Computed values

amorphous 72.6ZnO–27.4In2O3 (mol%) by r²SCAN+rVV10 (remark: a learned potential made the glass) => k_min(300 K) in the Cahill-Pohl model 0.91 W/m-K, Cahill minimum lattice thermal conductivity κ_min at high temperature 1.0 W/m-K, longitudinal sound velocity 5.04 km s⁻¹, shear sound velocity 2.46 km s⁻¹
amorphous Si30Te50S20 by r²SCAN+rVV10 (remark: a learned potential made the glass; its conductivities tend to be high) => k_min(300 K) in the Cahill-Pohl model 0.24 W/m-K, Cahill minimum lattice thermal conductivity κ_min at high temperature 0.24 W/m-K, longitudinal sound velocity 2.17 km s⁻¹, shear sound velocity 1.17 km s⁻¹
amorphous Ge31Te37Se32 by r²SCAN+rVV10 (remark: a learned potential made the glass; its conductivities tend to be high) => k_min(300 K) in the Cahill-Pohl model 0.25 W/m-K, Cahill minimum lattice thermal conductivity κ_min at high temperature 0.26 W/m-K, longitudinal sound velocity 2.24 km s⁻¹, shear sound velocity 1.22 km s⁻¹
amorphous Si92N8 (mass density 2.439 g cm⁻³) by r²SCAN+rVV10 (remark: a learned potential made the glass) => k_min(300 K) in the Cahill-Pohl model 1.1 W/m-K, Cahill minimum lattice thermal conductivity κ_min at high temperature 1.4 W/m-K, longitudinal sound velocity 7.98 km s⁻¹, shear sound velocity 4.52 km s⁻¹
amorphous Sb29Ge21In10Se40 by r²SCAN+rVV10 (remark: a learned potential made the glass; its conductivities tend to be high) => k_min(300 K) in the Cahill-Pohl model 0.33 W/m-K, Cahill minimum lattice thermal conductivity κ_min at high temperature 0.34 W/m-K, longitudinal sound velocity 2.73 km s⁻¹, shear sound velocity 1.49 km s⁻¹
amorphous Sb12Te88 by r²SCAN+rVV10 (remark: a learned potential made the glass; its conductivities tend to be high) => k_min(300 K) in the Cahill-Pohl model 0.22 W/m-K, Cahill minimum lattice thermal conductivity κ_min at high temperature 0.22 W/m-K, longitudinal sound velocity 2.12 km s⁻¹, shear sound velocity 1.11 km s⁻¹
amorphous 84.4SiO2–9.2P2O5–6.4B2O3 (mol%) by r²SCAN+rVV10 (remark: a learned potential made the glass) => k_min(300 K) in the Cahill-Pohl model 0.98 W/m-K, Cahill minimum lattice thermal conductivity κ_min at high temperature 1.1 W/m-K, longitudinal sound velocity 5.35 km s⁻¹, shear sound velocity 3.21 km s⁻¹
amorphous Ge24Te44Se32 by r²SCAN+rVV10 (remark: a learned potential made the glass; its conductivities tend to be high) => k_min(300 K) in the Cahill-Pohl model 0.24 W/m-K, Cahill minimum lattice thermal conductivity κ_min at high temperature 0.24 W/m-K, longitudinal sound velocity 2.19 km s⁻¹, shear sound velocity 1.18 km s⁻¹
amorphous 34.2In2O3–65.8ZnO (mol%) by r²SCAN+rVV10 (remark: a learned potential made the glass) => k_min(300 K) in the Cahill-Pohl model 0.88 W/m-K, Cahill minimum lattice thermal conductivity κ_min at high temperature 0.98 W/m-K, longitudinal sound velocity 4.91 km s⁻¹, shear sound velocity 2.43 km s⁻¹
amorphous Sb36Ge30Te34 by r²SCAN+rVV10 (remark: a learned potential made the glass; its conductivities tend to be high) => k_min(300 K) in the Cahill-Pohl model 0.30 W/m-K, Cahill minimum lattice thermal conductivity κ_min at high temperature 0.30 W/m-K, longitudinal sound velocity 2.55 km s⁻¹, shear sound velocity 1.42 km s⁻¹
amorphous As38Ge26Se36 by r²SCAN+rVV10 (remark: a learned potential made the glass; its conductivities tend to be high) => k_min(300 K) in the Cahill-Pohl model 0.33 W/m-K, Cahill minimum lattice thermal conductivity κ_min at high temperature 0.34 W/m-K, longitudinal sound velocity 2.63 km s⁻¹, shear sound velocity 1.45 km s⁻¹
amorphous As26Ge26Ga17Se31 by r²SCAN+rVV10 (remark: a learned potential made the glass; its conductivities tend to be high) => k_min(300 K) in the Cahill-Pohl model 0.44 W/m-K, Cahill minimum lattice thermal conductivity κ_min at high temperature 0.46 W/m-K, longitudinal sound velocity 3.34 km s⁻¹, shear sound velocity 1.89 km s⁻¹
amorphous 57SnO2–26.6In2O3–16.5ZnO (mol%) by r²SCAN+rVV10 (remark: a learned potential made the glass) => k_min(300 K) in the Cahill-Pohl model 0.92 W/m-K, Cahill minimum lattice thermal conductivity κ_min at high temperature 1.0 W/m-K, longitudinal sound velocity 5.16 km s⁻¹, shear sound velocity 2.50 km s⁻¹
amorphous 75SiO2–25MgO (mol%) by r²SCAN+rVV10 (remark: a learned potential made the glass) => k_min(300 K) in the Cahill-Pohl model 1.1 W/m-K, Cahill minimum lattice thermal conductivity κ_min at high temperature 1.3 W/m-K, longitudinal sound velocity 6.15 km s⁻¹, shear sound velocity 3.59 km s⁻¹
amorphous 67.5SiO2–20.5B2O3–11.9Al2O3 (mol%) by r²SCAN+rVV10 (remark: a learned potential made the glass) => k_min(300 K) in the Cahill-Pohl model 0.97 W/m-K, Cahill minimum lattice thermal conductivity κ_min at high temperature 1.1 W/m-K, longitudinal sound velocity 5.37 km s⁻¹, shear sound velocity 3.14 km s⁻¹
amorphous Ge36As27P7Te30 by r²SCAN+rVV10 (remark: a learned potential made the glass; its conductivities tend to be high) => k_min(300 K) in the Cahill-Pohl model 0.36 W/m-K, Cahill minimum lattice thermal conductivity κ_min at high temperature 0.37 W/m-K, longitudinal sound velocity 2.86 km s⁻¹, shear sound velocity 1.61 km s⁻¹
amorphous Si58La25Al17 oxynitride with 45% N by r²SCAN+rVV10 (remark: a learned potential made the glass) => k_min(300 K) in the Cahill-Pohl model 1.1 W/m-K, Cahill minimum lattice thermal conductivity κ_min at high temperature 1.3 W/m-K, longitudinal sound velocity 6.21 km s⁻¹, shear sound velocity 3.40 km s⁻¹
amorphous 60.7Bi2O3–17.9Nb2O5–21.4TiO2 (mol%) by r²SCAN+rVV10 (remark: a learned potential made the glass) => k_min(300 K) in the Cahill-Pohl model 0.55 W/m-K, Cahill minimum lattice thermal conductivity κ_min at high temperature 0.57 W/m-K, longitudinal sound velocity 3.13 km s⁻¹, shear sound velocity 1.66 km s⁻¹
amorphous Ge19Te81 by r²SCAN+rVV10 (remark: a learned potential made the glass; its conductivities tend to be high) => k_min(300 K) in the Cahill-Pohl model 0.23 W/m-K, Cahill minimum lattice thermal conductivity κ_min at high temperature 0.23 W/m-K, longitudinal sound velocity 2.16 km s⁻¹, shear sound velocity 1.13 km s⁻¹
amorphous 83HfO2–12PbO–5SiO2 (mol%) by r²SCAN+rVV10 (remark: a learned potential made the glass) => k_min(300 K) in the Cahill-Pohl model 0.83 W/m-K, Cahill minimum lattice thermal conductivity κ_min at high temperature 0.91 W/m-K, longitudinal sound velocity 4.38 km s⁻¹, shear sound velocity 2.36 km s⁻¹
amorphous HfSiO4 by r²SCAN+rVV10 (remark: a learned potential made the glass) => k_min(300 K) in the Cahill-Pohl model 0.85 W/m-K, Cahill minimum lattice thermal conductivity κ_min at high temperature 0.93 W/m-K, longitudinal sound velocity 4.54 km s⁻¹, shear sound velocity 2.54 km s⁻¹
amorphous 64SnO2–36ZnO (mol%) by r²SCAN+rVV10 (remark: a learned potential made the glass) => k_min(300 K) in the Cahill-Pohl model 0.96 W/m-K, Cahill minimum lattice thermal conductivity κ_min at high temperature 1.1 W/m-K, longitudinal sound velocity 5.20 km s⁻¹, shear sound velocity 2.63 km s⁻¹
amorphous Sn75Zn14In11 oxide by r²SCAN+rVV10 (remark: a learned potential made the glass) => k_min(300 K) in the Cahill-Pohl model 0.97 W/m-K, Cahill minimum lattice thermal conductivity κ_min at high temperature 1.1 W/m-K, longitudinal sound velocity 5.28 km s⁻¹, shear sound velocity 2.70 km s⁻¹
amorphous Sb6Se94 by r²SCAN+rVV10 (remark: a learned potential made the glass; its conductivities tend to be high) => k_min(300 K) in the Cahill-Pohl model 0.24 W/m-K, Cahill minimum lattice thermal conductivity κ_min at high temperature 0.24 W/m-K, longitudinal sound velocity 2.04 km s⁻¹, shear sound velocity 1.10 km s⁻¹
amorphous 43.9In2O3–40.3ZnO–15.8SnO2 (mol%) by r²SCAN+rVV10 (remark: a learned potential made the glass) => k_min(300 K) in the Cahill-Pohl model 0.90 W/m-K, Cahill minimum lattice thermal conductivity κ_min at high temperature 1.0 W/m-K, longitudinal sound velocity 5.02 km s⁻¹, shear sound velocity 2.48 km s⁻¹
amorphous Sn55Si28In17 oxide by r²SCAN+rVV10 (remark: a learned potential made the glass) => k_min(300 K) in the Cahill-Pohl model 0.94 W/m-K, Cahill minimum lattice thermal conductivity κ_min at high temperature 1.1 W/m-K, longitudinal sound velocity 5.01 km s⁻¹, shear sound velocity 2.68 km s⁻¹
amorphous Si53C30H10N7 (mass density 2.502 g cm⁻³) by r²SCAN+rVV10 (remark: a learned potential made the glass) => k_min(300 K) in the Cahill-Pohl model 1.4 W/m-K, Cahill minimum lattice thermal conductivity κ_min at high temperature 2.0 W/m-K, longitudinal sound velocity 8.98 km s⁻¹, shear sound velocity 5.55 km s⁻¹
amorphous Sb46Te54 by r²SCAN+rVV10 (remark: a learned potential made the glass; its conductivities tend to be high) => k_min(300 K) in the Cahill-Pohl model 0.23 W/m-K, Cahill minimum lattice thermal conductivity κ_min at high temperature 0.23 W/m-K, longitudinal sound velocity 2.21 km s⁻¹, shear sound velocity 1.15 km s⁻¹
amorphous 55SiO2–25Na2O–11CaO–8MgO–1Al2O3 (mol%) by r²SCAN+rVV10 (remark: a learned potential made the glass; the cells have voids) => k_min(300 K) in the Cahill-Pohl model 1.0 W/m-K, Cahill minimum lattice thermal conductivity κ_min at high temperature 1.1 W/m-K, longitudinal sound velocity 5.50 km s⁻¹, shear sound velocity 3.12 km s⁻¹
amorphous 57.6Ta2O5–30.5HfO2–11.9Y2O3 (mol%) by r²SCAN+rVV10 (remark: a learned potential made the glass) => k_min(300 K) in the Cahill-Pohl model 0.80 W/m-K, Cahill minimum lattice thermal conductivity κ_min at high temperature 0.87 W/m-K, longitudinal sound velocity 4.31 km s⁻¹, shear sound velocity 2.28 km s⁻¹
amorphous 50SiO2–25TiO2–25ZrO2 (mol%) by r²SCAN+rVV10 (remark: a learned potential made the glass) => k_min(300 K) in the Cahill-Pohl model 1.0 W/m-K, Cahill minimum lattice thermal conductivity κ_min at high temperature 1.2 W/m-K, longitudinal sound velocity 5.60 km s⁻¹, shear sound velocity 3.12 km s⁻¹
amorphous 50.3ZnO–29.9GeO2–10.2In2O3–9.6Al2O3 (mol%) by r²SCAN+rVV10 (remark: a learned potential made the glass) => k_min(300 K) in the Cahill-Pohl model 0.96 W/m-K, Cahill minimum lattice thermal conductivity κ_min at high temperature 1.1 W/m-K, longitudinal sound velocity 5.16 km s⁻¹, shear sound velocity 2.62 km s⁻¹